Calculated properties

[DFT-r2SCAN] amorphous In-Ga-Zn oxide (In:Ga:Zn = 3:1:2), Zn atom (bonded to 4 O; 3.64 Å from the defect) at an O vacancy holding two H (charge 0; as two H on metals; the missing O was bonded to 4 In; nearest metals In at 1.9 Å, In at 2.2 Å, In at 2.4 Å, In at 2.4 Å and Ga at 3.4 Å) (remark: not checked against measurements; a learned potential made the glass; with the core hole its sign may differ): initial-state chemical shift of the Zn 1s binding energy from its mean in the defect-free film = 0.10 eV, initial-state Zn 1s core-level binding energy shift relative to the same atom in the defect-free structure = 0.04 eV